Computed values

When SnSi3C(11-20) surface in R3m (thickness t = 5.5 Å) is calculated with r2SCAN meta-GGA, the surface energy σ is 0.91 J/m².

When In2HfO5(001) surface in Cmcm (thickness t = 5.4 Å) is calculated with HSE06 hybrid DFT, the surface energy σ is 1.20 J/m².

We ran SevenNet-l3i5 (machine-learned potential) on RuCo4NiCu2 in Immm and found that its heat of formation is 0.14 eV/atom.

When Cu3In(0001) surface in P6_3/mmc (thickness t = 6.4 Å) is calculated with MS-PBEl, the average DOS within approximately ±0.2 eV of the Fermi level is 0.404 states/eV per atom.

When Ta substituting for Bi in rhombohedral BiAlO3 in R3c (1 in 8) is calculated with DSH, the calculated largest spacing between adjacent energy levels near the Fermi level is 3.248 eV, the net spin magnetic moment per cell is 2 μ_B and the maximum local spin moment is 1.404 μ_B.

We ran DFT (PBEsol) on MgSc5Pt4 in P4/mmm and found that its bulk elastic modulus is 93 GPa.

When FeCo3Ga2(110) surface in P4/mmm (thickness t = 8.0 Å) is calculated with HSE06 hybrid DFT, the average DOS within approximately ±0.2 eV of the Fermi level is 0.218 states/eV per atom, the spin polarization around the Fermi energy is 18.92 % and the maximum local spin moment is 3.357 μ_B.

We ran r2SCAN meta-GGA on a Bi atom occupying a S lattice site (Bi_{S}) (next to 1 Sb) in a sheet of SbS2 (substituted fraction x = 1/20) and found that its calculated largest spacing between adjacent energy levels near the Fermi level is 1.049 eV and its calculated HOMO-LUMO gap is 0.200 eV.